ZrCrSb (Pnma) (-0.8% uniaxial strain along [010]) was studied in PBEsol+U, where its magnetization M equals 0.00 Bohr magnetons per atom.

C10H4Cl2N4Se4 (P21/c) was studied in vdW-DF2, where its m_e* equals 0.87 mₑ.

Ba2Mg4Au2ZnCd (P4mm) was studied in r2SCAN meta-GGA, where its unit-cell edge length a equals 4.556 angstrom, its lattice parameter c equals 25.42 angstrom, its ρ_calc equals 5.941 g/cc and its average nearest-neighbour interatomic distance equals 2.958 angstrom.

ZnSiPAs (Cc) was studied in MACE-MPA-0 (machine-learned potential) (remark: without LO-TO splitting), where its ω_max(Γ) equals 438 1/cm.